With DFT (r2SCAN), we obtain for a GaAl2PSb2(1 0 0) slab in Imm2, no. 44 (8.4 Å thick layer) a computed minimum direct energy gap of 1.471 eV.